DFT results

Task: estimate the r²SCAN+U result for Ca2MnO3(PO4) [Cm].
Answer: theoretical band gap 1.97 eV

Q: What does r²SCAN+rVV10 give for C16H18N2O [P-1]?
A: The theoretical band gap is 3.63 eV.

Task: estimate the HSE06 result for NdTa7O19 (neodymium heptatantalate) [P-6c2] (remark: 4f levels left out).
Answer: theoretical band gap 4.77 eV

Q: What does HSE06 give for Pd3Au3In [R-3m]?
A: The theoretical band gap is 0.00 eV.

Task: estimate the HSE06 result for K2PbMgO4 [P2/m].
Answer: theoretical band gap 2.76 eV

Q: What does r²SCAN give for CuNiSbSe3 [P212121]?
A: The theoretical band gap is 0.36 eV.

Q: What does HSE06 give for Li2MnSiO4 (dilithium manganese silicate) [Pnma]?
A: The theoretical band gap is 4.87 eV.

Q: What does r²SCAN give for Rh10BP4 [R-3m]?
A: The theoretical band gap is 0.00 eV.

Q: What does HSE06 give for AcPa3O8 [R-3m]?
A: The theoretical band gap is 0.00 eV.

Q: What does HSE06 give for TlLa2NpO8 [P2/m]?
A: The theoretical band gap is 2.60 eV.

Q: What does HSE06 give for TlVSbCl6 [P312]?
A: The theoretical band gap is 3.00 eV.

Task: estimate the HSE06 result for Dy2GeAt2 [R-3m] (remark: 4f levels left out).
Answer: theoretical band gap 0.47 eV